| Formula | Space group | Method | Result |
|---|---|---|---|
| Ca3Sb5AsO18 | P321 | DFT-r2SCAN | volume 12 Å³ per atom |
| CuI3 | Cm | r²SCAN+rVV10 | theoretical band gap 0.6 eV |